Simulation summary

1. Zr₂SO₃I₄ (space group P1, No. 1): HSE06+D3 ΔE_mix vs. P1̄ ZrS₂I₂ and P1̄ ZrO₂I₂ -34.51 meV/atom
2. Zr2S3OI4 (space group P1): r²SCAN+D3(BJ) ΔE_mix vs. P1̄ ZrS₂I₂ and P1̄ ZrO₂I₂ -29.23 meV/atom
3. ZrSOI2 (space group P-1): rev-vdW-DF2 ΔE_mix vs. P1̄ ZrS₂I₂ and P1̄ ZrO₂I₂ -78.00 meV/atom